First-principles data

Q: What does derived from Berry phases for the Born charges (r2SCAN+U) give for NiWO(PO4)2 (Pnma)?
A: The largest principal Born charge of W is 7.17 e.